Calculated properties

Calculations on cubic cesium hexafluoroscandate (Fm3̄m) with GGA-PBEsol (remark: doubtful: two programs disagree under PBEsol) yield a median energy of optical transitions of 12.94 eV.
Calculations on trigonal InSnO₃ (P3̄1m) (-2.4% isotropic strain within the (0001) plane) with GGA-PBEsol yield a median energy of optical transitions of 5.775 eV, an E(ε) − E(0) of 11.12 meV per atom and an average in-plane stress (tensile positive) of -4.299 GPa.
With BEEF-vdW, we obtain for orthorhombic Li₂CdSiS₂Se₂ (Fmm2) a median energy of optical transitions of 5.956 eV.
With LAK, we obtain for cubic Cs₂CuRhF₆ (Fm3̄m) a median energy of optical transitions of 1.283 eV.
With r²SCAN, we obtain for orthorhombic Sc₄P₂SbAsO₁₆ (Immm) ([010] axis strained by +2.4%, remaining dimensions unchanged) a median energy of optical transitions of 9.103 eV, an E(ε) − E(0) of 5.735 meV per atom and a σ (uniaxial, tension positive) of 7.615 GPa.
With r²SCAN, we obtain for hexagonal silica (P6₃22) (-1.6% [112̄0] uniaxial strain) a median energy of optical transitions of 14.37 eV.
With HSE06+BSE, we obtain for trigonal Sn₃HfS₃Se₅ (P3m1) a median energy of optical transitions of 4.360 eV.
With HSE06+BSE, we obtain for tetragonal NaGaTe₂ (P4̄m2) (ε_biax = +1% in the (001) plane, all other strains zero) a median energy of optical transitions of 3.949 eV.
With mBEEF, we obtain for high-pressure clinoenstatite (MgSiO3) (C2/c) (+1% biaxial strain in the (100) plane) a median energy of optical transitions of 13.82 eV.
With r²SCAN, we obtain for tetragonal barium zirconate (I4/mcm) (shear strain of +6.75% between the [100] and [001] directions) a median energy of optical transitions of 8.844 eV, an E(ε) − E(0) of 18.75 meV per atom and a σ_shear of 6.097 GPa.
Calculations on Ag2Li2TiS4 (I-42m) (+2% uniaxial strain along [001]) with GGA-PBEsol yield a median energy of optical transitions of 4.061 eV, an E(ε) − E(0) of 0.767 meV per atom and a σ (uniaxial, tension positive) of 0.676 GPa.
With GGA-PBEsol, we obtain for trigonal SrBi₂O₆ (P3̄1m) (+2% [112̄0] uniaxial strain) a median energy of optical transitions of 6.678 eV, an E(ε) − E(0) of 2.119 meV per atom and a σ (uniaxial, tension positive) of 2.251 GPa.